* Sc2PBi [R-3m]: BEEF-vdW (remark: doubtful: it includes the strain energy of another functional's geometry) enthalpy of formation -1.02 eV per atom
* Y2Ge2O7 [P43212]: DFT-PBEsol enthalpy of formation -2.68 eV per atom
* In4Ag3LiBa2 [P-4m2]: SCAN (remark: doubtful: it includes the strain energy of another functional's geometry) enthalpy of formation -0.39 eV per atom
* tetragonal calcium titanate [I4/mcm]: SCAN (remark: doubtful: it includes the strain energy of another functional's geometry) enthalpy of formation -3.52 eV per atom [measured: CaTiO3 (Pnma): formation enthalpy -3.447 eV/atom]
* HgCd2S3 [Cmc21]: hybrid DFT (HSE06) enthalpy of formation -0.57 eV per atom
* Zn6IrBa2 [P-3m1]: hybrid DFT (HSE06) enthalpy of formation -0.17 eV per atom
* Hg3Pd4Ta2 [C2/m]: PET-OMAD-S (machine-learned potential) enthalpy of formation -0.16 eV per atom
* MnCuSrTe3 [P21/m]: r²SCAN+rVV10 (remark: doubtful: it includes the strain energy of another functional's geometry) enthalpy of formation -0.84 eV per atom
* InAgAuCa [F-43m]: DFT (r2SCAN) enthalpy of formation -0.49 eV per atom
* RhSb3S8 [R-3m]: HSE06+D3(BJ) (remark: doubtful: it includes the strain energy of another functional's geometry) enthalpy of formation -0.35 eV per atom
* In5MgO8 [F-43m]: r²SCAN+D3(BJ) (remark: doubtful: it includes the strain energy of another functional's geometry) enthalpy of formation -1.96 eV per atom
* Rh5FeMg4 [P4/mmm]: DFT-PBEsol enthalpy of formation -0.32 eV per atom
* NbTa5Si4 [P4/m]: DFT-PBEsol enthalpy of formation -0.62 eV per atom
* MnRu5Al4 [P4/mmm]: PET-OMat-S (machine-learned potential) enthalpy of formation -0.52 eV per atom
* IrSrSi [P4/nmm]: hybrid DFT (HSE06) (remark: doubtful: it includes the strain energy of another functional's geometry) enthalpy of formation -0.84 eV per atom
* Cu3PtSr2As4 [P-4m2]: DFT-PBEsol enthalpy of formation -0.59 eV per atom